Task: estimate the r²SCAN+rVV10 result for Na4Si3B3O12Cl (space group P-43n).
Answer: formation energy -2.7 eV/atom

Task: estimate the r2SCAN result for Li2HfWO6 (space group #146).
Answer: density 7.38 g/cm³, energy above competing phases 41 meV/atom and cohesive energy 6.25 eV/atom